{"compound": "Bi7Cu16CrO32", "space_group": "C2", "method": "r²SCAN+U", "ΔEf [eV per atom]": -0.98}
{"compound": "orthorhombic NaCaBN2", "space_group": "Pnma", "method": "HSE06 hybrid DFT", "calculated band gap [eV]": 3.00}
{"compound": "monoclinic Nb3Rh7", "space_group": "C2/m", "method": "r2SCAN meta-GGA", "shear modulus of elasticity [GPa]": 123, "elastic modulus (E) [GPa]": 319}
{"compound": "Y2Co7", "space_group": "R-3m", "system": "neutral Y vacancy", "method": "r2SCAN meta-GGA", "change in net magnetic moment per vacancy [μB]": 1.95}
{"compound": "monoclinic ScHf5N4", "space_group": "C2/m", "method": "r²SCAN+rVV10", "calculated band gap [eV]": 0.00}
{"compound": "rhombohedral InAlO3", "space_group": "R-3", "method": "r2SCAN meta-GGA", "total magnetic moment per atom [μB/atom]": 0.00}
{"compound": "orthorhombic Ca4PtCu3", "space_group": "Pmm2", "system": "(001) facet", "method": "r2SCAN meta-GGA", "r2SCAN molecular adsorption energy of CO2 [eV]": -2.38}
{"compound": "Ni3O4", "space_group": "Cmmm", "system": "(201) surface", "method": "r2SCAN meta-GGA", "E_vac − EF [eV]": 5.52}